First-principles data

crystal & space group & functional & result \\
\hline
VS$_2$F$_5$ & P1 & hybrid DFT (HSE06) & theoretical minimum direct band gap 0.95 eV \\
Ru-Rh-Ga compound RuRh$_3$Ga$_4$ & P4/mmm & DFT (r2SCAN) & 11 component of the elastic stiffness tensor in Voigt notation 344 GPa; 12 component of the elastic stiffness tensor in Voigt notation 155 GPa; 13 component of the elastic stiffness tensor in Voigt notation 150 GPa; 33 component of the elastic stiffness tensor in Voigt notation 349 GPa; 44 component of the elastic stiffness tensor in Voigt notation 93.9 GPa; 66 component of the elastic stiffness tensor in Voigt notation 97.3 GPa \\
Fe-Pd-Bi compound FePd$_6$Bi & Fm$\bar{3}$m & DFT (r2SCAN) & iron electric field gradient (V$_{zz}$) -3.44 ×10²¹ V/m²; electric field gradient asymmetry η at the iron nucleus 0.00; palladium electric field gradient (V$_{zz}$) 8.09 ×10²¹ V/m²; electric field gradient asymmetry η at the palladium nucleus 0.81; magnitude of e²qQ/h at the Pd site 129 MHz; highest NQR transition frequency for Pd 35.2 MHz \\
C$_{14}$H$_8$Cl$_4$K$_2$O$_5$ & C2/c & r2SCAN + spin-orbit coupling & bandgap (r2SCAN, SOC included) 3.84 eV \\